First-principles data

tetragonal Ba4Zn3Bi8 [P-4m2] was studied in r²SCAN+rVV10, where its Ba 5p PDOS per atom integrated over occupied states equals 6.0, its EF-referenced center of mass of the occupied Ba 5p partial DOS equals -13.59 eV, its Zn 3d PDOS per atom integrated over occupied states equals 10, its EF-referenced center of mass of the occupied Zn 3d partial DOS equals -7.55 eV, its Bi 6s PDOS per atom integrated over occupied states equals 1.9 and its EF-referenced center of mass of the occupied Bi 6s partial DOS equals -10.52 eV. cubic Fr2RbScF6 [Fm-3m] was studied in r2SCAN, where its Rb 4p PDOS per atom integrated over occupied states equals 6.0, its centroid of the occupied Rb 4p PDOS (E_VBM = 0) equals -6.59 eV, its Sc 3d PDOS per atom integrated over occupied states equals 1.0, its centroid of the occupied Sc 3d PDOS (E_VBM = 0) equals -1.32 eV, its F 2p PDOS per atom integrated over occupied states equals 5.7 and its centroid of the occupied F 2p PDOS (E_VBM = 0) equals -0.68 eV.